HSE run on ordered Sc0.5Al0.5N in P4mm, neutral Al vacancy (site 2 of 3), 48-atom cell, from the pure elements (remark: doubtful: it includes the strain energy of another functional's geometry) finished: formation energy = 8.98 eV